C2221 BaNb2O6(010) on Cc Cu2SiSe3(010); r2SCAN+rVV10; work of separation: 1.02 J/m²; shortest distance across: 1.65 Å; interface dipole: -1.20 eV
Imma MgB7(010) on top of C2/m BiSe2(100); r2SCAN+rVV10; work of separation: 2.51 J/m²; shortest distance across: 2.09 Å; interface dipole: -1.84 eV
Pnna GeAsSe(001) on top of I-4 ZnGa2S4(100); r2SCAN+rVV10; work of separation: 0.19 J/m²; shortest distance across: 3.30 Å; interface dipole: 0.09 eV
Pt(111) on Pt2Si(100) (ThH2 structure); r2SCAN+rVV10; work of separation: 3.54 J/m²; work of adhesion (at most twice the metal's surface energy): 3.54 J/m²; contact angle: 47 degrees; spacing: 2.10 Å